We ran r2SCAN+rVV10 on CrGa2S4 (space group P-1) and found that its electron effective mass m* is 0.39 m0.
We ran r2SCAN+rVV10 on Na2H2P2O7·6H2O (space group C2/c) and found that its electron effective mass m* is 0.52 m0.
We ran r2SCAN+U on CaTiSnP3O12 (space group R3c) and found that its electron effective mass m* is 0.58 m0.
When NbSrK5P4 (space group Cc) is calculated with r2SCAN+rVV10, the electron effective mass m* is 3.10 m0.
When ThK2Se3 (space group C2/m) is calculated with r2SCAN+rVV10, the electron effective mass m* is 0.92 m0.
We ran r²SCAN on Li2MgPdF6 (space group P1) and found that its electron effective mass m* is 14.00 m0.
When YSmRb2Te4 (space group P2/m) is calculated with r2SCAN+rVV10, the electron effective mass m* is 0.51 m0.
We ran r²SCAN on LiNd6O13B3F2 (space group C2/c) and found that its electron effective mass m* is 1.70 m0.
When LiAgN2O6 (space group C2/c) is calculated with r²SCAN, the electron effective mass m* is 1.90 m0.
When C13H9IN2O2 (space group P-1) is calculated with r2SCAN+rVV10, the electron effective mass m* is 13.00 m0.
We ran r2SCAN+rVV10 on BaAuCmSe3 (space group Cmcm) and found that its electron effective mass m* is 1.10 m0.
When BiMg2SbO6 (space group R3) is calculated with r²SCAN, the electron effective mass m* is 0.76 m0.
We ran r²SCAN on HgY2O4 (space group C2/m) and found that its electron effective mass m* is 1.40 m0.
We ran r2SCAN+U+rVV10 on RhCoRbCl6 (space group C2) and found that its electron effective mass m* is 9.80 m0.
We ran r2SCAN+U+rVV10 on TmCrCl6 (space group C2) and found that its electron effective mass m* is 4.70 m0.
When Li6I5Br (space group C2/m) is calculated with r2SCAN+rVV10, the electron effective mass m* is 0.37 m0.
When (C4H6O6)(C4H4N2) (space group P1) is calculated with r2SCAN+rVV10, the electron effective mass m* is 6.40 m0.
Experimentally, Ag2S (P21/c) has an electron mass of 0.2 m_e (300 K). We ran r²SCAN on silver sulphide (Ag2S) (space group P4/nmm) and found that its electron effective mass m* is 0.21 m0.
When BaB2S4 (space group R-3c) is calculated with r2SCAN+rVV10, the electron effective mass m* is 2.30 m0.
We ran r²SCAN on Sr2Sn (space group Fm-3m) and found that its electron effective mass m* is 0.60 m0.
We ran r2SCAN+U on OsScFe2O8 (space group Cmmm) and found that its electron effective mass m* is 1.30 m0.
When CsMoO2(NO3)3 (space group C2) is calculated with r²SCAN, the electron effective mass m* is 21.00 m0.
When Ba2NiO6H6 (space group P2_1/c) is calculated with r2SCAN+U, the electron effective mass m* is 6.30 m0.
When TiGeO3 (space group I4/m) is calculated with r2SCAN+U+rVV10, the electron effective mass m* is 1.00 m0.
When CaKAsI6 (space group P312) is calculated with r2SCAN+rVV10, the electron effective mass m* is 1.30 m0.
When SrAc2HfO6 (space group R3) is calculated with r²SCAN, the electron effective mass m* is 0.41 m0.
We ran r2SCAN+rVV10 on UBi3Rb3Se8 (space group R-3m) and found that its electron effective mass m* is 9.30 m0.
When Cd5CaO6 (space group C2/m) is calculated with r²SCAN, the electron effective mass m* is 0.21 m0.
When HfAg2CaF8 (space group Pmmm) is calculated with r²SCAN, the electron effective mass m* is 0.60 m0.
When C15H13Br4NO4 (space group P-1) is calculated with r2SCAN+rVV10, the electron effective mass m* is 25.00 m0.
When gallium molybdate (Ga2Mo3O12) (space group Pbcn) is calculated with r²SCAN, the electron effective mass m* is 9.00 m0.
When ZnSiF6·6H2O (space group R-3) is calculated with r2SCAN+rVV10, the electron effective mass m* is 0.54 m0.